hydrogen interstitial defect in a-In-Hf-O, In/Hf = 5/1, model 2 (155 atoms/cell), Fermi level at EC, reservoir ½H2
functional: HSE06 hybrid DFT
remark: a learned potential made the glass; not checked against measurements
formation energy of the energetically most favourable site, charge +1: -0.93 eV
most-stable-site formation energy (charge -1, only hydridic H counted at -1): 1.00 eV
formation energy of the charge -1 defect at its most stable site as an OH group with two electrons trapped alongside: 0.59 eV

interstitial H in amorphous In-Hf-Zn-O with an In:Hf:Zn atomic ratio of 3:1:2, model 3 (145 atoms/cell), Fermi level at EC, reservoir ½H2
functional: HISS
remark: a learned potential made the glass; not checked against measurements
formation energy of the energetically most favourable site, charge +1: -0.65 eV
most-stable-site formation energy (charge -1, only hydridic H counted at -1): 0.02 eV

hydrogen interstitial defect in a-In-Si-O, In/Si = 5/1, model 6 (155 atoms/cell), Fermi level at EC, reservoir ½H2
functional: HSE06 hybrid DFT
remark: a learned potential made the glass; not checked against measurements
formation energy of the energetically most favourable site, charge +1: -1.54 eV
most-stable-site formation energy (charge -1, only hydridic H counted at -1): 0.71 eV

hydrogen interstitial defect in a-Ga-Zn-O, Ga/Zn = 1/5, model 3 (150 atoms/cell), Fermi level at EC, reservoir ½H2
functional: HISS
remark: a learned potential made the glass; not checked against measurements
formation energy of the energetically most favourable site, charge +1: -0.48 eV

interstitial H in amorphous In-Si-Zn-O with an In:Si:Zn atomic ratio of 3:1:2, model 6 (145 atoms/cell), Fermi level at EC, reservoir ½H2
functional: HSE06 hybrid DFT
remark: a learned potential made the glass; not checked against measurements; includes a lasting rearrangement of the glass
formation energy of the charge -1 defect at its most stable site as an OH group with two electrons trapped alongside: -0.25 eV

hydrogen interstitial defect in a-Sn-Zn-O, Sn/Zn = 1/1, model 1 (155 atoms/cell), Fermi level at EC, reservoir ½H2
functional: HSE06 (relaxed in HSE06)
remark: a learned potential made the glass; not checked against measurements; includes a lasting rearrangement of the glass
formation energy of the charge -1 defect at its most stable site as an OH group with two electrons trapped alongside: -0.41 eV

hydrogen interstitial defect in a-In-Si-O, In/Si = 14/1, model 1 (152 atoms/cell), Fermi level at EC, reservoir ½H2
functional: HSE06 hybrid DFT
remark: a learned potential made the glass; not checked against measurements
formation energy of the energetically most favourable site, charge +1: -1.44 eV
most-stable-site formation energy (charge -1, only hydridic H counted at -1): 0.99 eV
formation energy of the charge -1 defect at its most stable site as an OH group with two electrons trapped alongside: 1.24 eV

hydrogen interstitial defect in a-Ga-Zn-O, Ga/Zn = 1/1, model 7 (162 atoms/cell), Fermi level at EC, reservoir ½H2
functional: DD-PBE0
remark: a learned potential made the glass; not checked against measurements; includes a lasting rearrangement of the glass
formation energy of the charge -1 defect at its most stable site as an OH group with two electrons trapped alongside: -0.14 eV

a-In2O3 containing one V_O, model 4 (180 atoms/cell), Fermi level at EC, reservoir ½O2
functional: DD-PBE0
remark: a learned potential made the glass; not checked against measurements
formation energy of the energetically most favourable site, charge +2: 1.45 eV

hydrogen interstitial defect in a-In-Sn-O, In/Sn = 5/1, model 3 (155 atoms/cell), Fermi level at EC, reservoir ½H2
functional: HISS
remark: a learned potential made the glass; not checked against measurements; includes a lasting rearrangement of the glass
formation energy of the charge -1 defect at its most stable site as an OH group with two electrons trapped alongside: -0.65 eV

hydrogen interstitial defect in a-In-W-O, In/W = 14/1, model 1 (156 atoms/cell), Fermi level at EC, reservoir ½H2
functional: HISS
remark: a learned potential made the glass; not checked against measurements; includes a lasting rearrangement of the glass
formation energy of the charge -1 defect at its most stable site as an OH group with two electrons trapped alongside: 0.01 eV

hydrogen interstitial in low-density a-InGaZnO4 with a density of 5.24 g cm⁻³, model 7 (168 atoms/cell), Fermi level at EC, reservoir ½H2
functional: HISS
remark: a learned potential made the glass; not checked against measurements
formation energy of the energetically most favourable site, charge +1: -0.97 eV
most-stable-site formation energy (charge -1, only hydridic H counted at -1): -0.11 eV

interstitial H in amorphous In-Sn-Zn-O with an In:Sn:Zn atomic ratio of 1:1:1, model 1 (150 atoms/cell), Fermi level at EC, reservoir ½H2
functional: HISS
remark: a learned potential made the glass; not checked against measurements
formation energy of the energetically most favourable site, charge +1: -1.44 eV
most-stable-site formation energy (charge -1, only hydridic H counted at -1): 0.46 eV